Calculated properties

| Crystal | Symmetry | Theory | Result |
|---|---|---|---|
| Cl$_{6}$RbTiTl$_{2}$ | #2 | r2SCAN+U+rVV10 | d$_{NN}$(Ti–Cl) 2.41 Å; d$_{NN}$(Tl–Cl) 3.12 Å; d$_{NN}$(Rb–Cl) 3.15 Å |
| TlCoSbF6 | P3 | r2SCAN+U | d$_{NN}$(Co–F) 1.99 Å; d$_{NN}$(Sb–F) 2.05 Å; d$_{NN}$(Tl–F) 2.65 Å |
| Br$_{12}$La$_{7}$Ru | #148 | r2SCAN+rVV10 | d$_{NN}$(La–Ru) 2.82 Å; d$_{NN}$(La–Br) 3.04 Å |
| Sr2Ca2Au | C2/m | r2SCAN meta-GGA | nearest-neighbour spacing d(Au–Au) 3.06 Å; d$_{NN}$(Ca–Au) 3.06 Å; d$_{NN}$(Sr–Au) 3.11 Å |
| Nb2Co3Rh3 | Pmmm | r2SCAN meta-GGA | d$_{NN}$(Co–Rh) 2.63 Å; d$_{NN}$(Nb–Co) 2.64 Å |
| Ga$_{6}$Mg$_{2}$Pt | #12 | r2SCAN meta-GGA | d$_{NN}$(Pt–Ga) 2.60 Å; d$_{NN}$(Mg–Ga) 3.00 Å |
| Nb$_{7}$Rh | #166 | r2SCAN meta-GGA | d$_{NN}$(Nb–Rh) 2.70 Å; nearest-neighbour spacing d(Nb–Nb) 2.79 Å |
| Cr$_{5}$Mn | #12 | r2SCAN meta-GGA | nearest-neighbour spacing d(Cr–Cr) 2.57 Å; d$_{NN}$(Cr–Mn) 2.59 Å |
| MoRh$_{2}$ | #63 | r2SCAN meta-GGA | nearest-neighbour spacing d(Rh–Rh) 2.68 Å; d$_{NN}$(Mo–Rh) 2.70 Å |
| In$_{2}$PdRu | #123 | r2SCAN meta-GGA | d$_{NN}$(Ru–In) 2.77 Å; d$_{NN}$(Pd–In) 2.83 Å |
| Ga$_{2}$PPd$_{8}$ | #12 | r2SCAN meta-GGA | d$_{NN}$(Pd–P) 2.34 Å; d$_{NN}$(Pd–Ga) 2.47 Å |
| Ag7S5 | C2/m | r2SCAN meta-GGA | d$_{NN}$(Ag–S) 2.49 Å |
| Ba$_{2}$CsO$_{6}$Pu | #14 | r2SCAN+U | d$_{NN}$(Pu–O) 1.99 Å; d$_{NN}$(Ba–O) 2.64 Å; d$_{NN}$(Cs–O) 2.81 Å |
| LaRh$_{2}$Sn$_{2}$ | #139 | r2SCAN meta-GGA | d$_{NN}$(Rh–Sn) 2.60 Å; d$_{NN}$(La–Sn) 3.46 Å |
| CsK$_{2}$O$_{4}$Re | #82 | r2SCAN meta-GGA | d$_{NN}$(Re–O) 1.82 Å; d$_{NN}$(K–O) 2.69 Å; d$_{NN}$(Cs–O) 2.98 Å |
| Al$_{3}$Ca$_{2}$Si | #166 | r2SCAN meta-GGA | nearest-neighbour spacing d(Al–Al) 2.75 Å; d$_{NN}$(Al–Si) 2.80 Å; d$_{NN}$(Ca–Si) 3.23 Å |